First-principles data

1. amorphous InGaZnO4 of low density (5.24 g/cm³), In atom (neighbours O at 2.14, 2.15, 2.20, 2.20, 2.35 and 2.59 Å; nearest metal Ga at 3.00 Å; 5.25 Å from the defect) at an O vacancy (charge +1; the missing O was bonded to 2 Ga and 1 Zn; nearest metals Ga at 1.7 Å, Ga at 1.8 Å, Zn at 3.3 Å, Ga at 3.9 Å and In at 3.9 Å): HSE06 on r2SCAN geometries (remark: a learned potential made the glass; this form is never the stable one in HSE06) Ns↑ − Ns↓ in the atom's PAW sphere 0.001 electrons, p component of the local spin magnetization in the PAW sphere 0.001 electrons, d-orbital spin population in the atom's PAW sphere 0.001 electrons